Ir3VO8 (Cmmm, #65)
functional: vdW-DF-C09
magnetic moment: 0.1 μ_B/atom